r2SCAN+rVV10 shifted to the HSE06 gap run on K₂HgGeBr₆ (space group R3) finished: computed absorption onset energy minus bandgap = 0.80 eV, optical absorption edge at 10 μm⁻¹ (direct transitions only) = 2.11 eV, direct absorption coefficient at 589 nm = 0.00 per μm, ideal solar conversion efficiency of a 0.5 micron thick PV cell without phonon-assisted absorption = 11.1 %
r²SCAN run on Ti2Co2Pt (space group P4/mbm) finished: real part of the dielectric constant at a wavelength of 633 nm = 6.1, imaginary relative permittivity (2nk) at 633 nm = 25